Calculated properties

Task: estimate the DFT (r2SCAN) result for a two-dimensional structure of VCrCl6 (+0.5% in-plane uniaxial strain perpendicular to the shortest lattice vector).
Answer: electron affinity (EA) 5.76 eV

Q: What does HSE06@PBE give for a sheet of Bi2OS2?
A: The electron affinity (EA) is 4.10 eV.

Q: What does DFT (PBEsol) give for a sheet of CrOCl?
A: The electron affinity (EA) is 4.88 eV.

Task: estimate the DFT (PBEsol) result for a sheet of In6TeS5 (-1.5% uniaxial strain along a shortest lattice vector) (remark: doubtful).
Answer: electron affinity (EA) 4.40 eV

Task: estimate the DFT (PBEsol) result for a two-dimensional structure of PbTiBr6 (+3.2% uniaxial strain along the shortest lattice vector).
Answer: electron affinity (EA) 5.25 eV

Task: estimate the HSE06@PBE result for a sheet of In2GaSe3.
Answer: electron affinity (EA) 3.85 eV

Q: What does DFT (LDA) give for a two-dimensional structure of InScSTe2 (+1% in-plane biaxial strain) (remark: doubtful)?
A: The electron affinity (EA) is 4.91 eV.

Q: What does hybrid DFT (HSE06) give for a sheet of SnGeSb4Te8 (+1.6% uniaxial strain in its plane, at right angles to a shortest lattice vector) (remark: doubtful: the step to a band edge, which was taken from another method's bands, may not hold here)?
A: The electron affinity (EA) is 5.11 eV.

Task: estimate the SCAN result for a two-dimensional structure of thallium iodide (+4.5% in-plane biaxial strain).
Answer: electron affinity (EA) 2.59 eV

Task: estimate the DFT (PBE) result for a two-dimensional structure of molybdenum ditelluride (+2.4% in-plane biaxial strain).
Answer: electron affinity (EA) 4.10 eV

Q: What does DFT (r2SCAN) give for a two-dimensional structure of antimony oxybromide?
A: The electron affinity (EA) is 4.72 eV.

Q: What does DFT (PBEsol) give for a two-dimensional structure of gallium selenide (+1% in-plane biaxial strain)?
A: The electron affinity (EA) is 3.96 eV.

Q: What does RPBE give for a two-dimensional structure of GeSb2Se2Te2 (-0.75% in-plane biaxial strain) (remark: doubtful)?
A: The electron affinity (EA) is 4.96 eV.

Q: What does DFT (PBE) give for a two-dimensional structure of TiSn2Se6 (+3% uniaxial strain along the shortest lattice vector)?
A: The electron affinity (EA) is 5.69 eV.

Q: What does DFT (LDA) give for a two-dimensional structure of magnesium chloride?
A: The electron affinity (EA) is 2.28 eV.

Q: What does DFT (PBE) give for a sheet of Ge2Bi3SbTe8 (-1.5% biaxial strain in its plane)?
A: The electron affinity (EA) is 3.90 eV.

Q: What does DFT (r2SCAN) give for a two-dimensional structure of GeSSe (remark: doubtful)?
A: The electron affinity (EA) is 5.93 eV.

Task: estimate the DFT (r2SCAN) result for a two-dimensional structure of indium monotelluride.
Answer: electron affinity (EA) 3.68 eV

Task: estimate the r2SCAN+rVV10 result for a sheet of CdTeMoO6 (+3% uniaxial strain in its plane, at right angles to a shortest lattice vector).
Answer: electron affinity (EA) 4.76 eV

Q: What does DFT (PBEsol) give for a two-dimensional structure of ordered PtS1.25Te0.5Se0.25 (remark: doubtful)?
A: The electron affinity (EA) is 4.19 eV.

Task: estimate the HSE06@PBE result for a two-dimensional structure of ordered GeS0.5Se0.5 (+2% in-plane uniaxial strain perpendicular to the shortest lattice vector).
Answer: electron affinity (EA) 3.08 eV

Q: What does DFT (r2SCAN) give for a two-dimensional structure of BiGe2SbS5 (+1.5% in-plane biaxial strain) (remark: doubtful)?
A: The electron affinity (EA) is 5.08 eV.

Q: What does hybrid DFT (HSE06) give for a two-dimensional structure of lead chloride (-0.5% uniaxial strain along the shortest lattice vector)?
A: The electron affinity (EA) is 3.87 eV.

Task: estimate the DFT (LDA) result for a two-dimensional structure of GeTaVS6 (+6% in-plane uniaxial strain perpendicular to the shortest lattice vector).
Answer: electron affinity (EA) 5.70 eV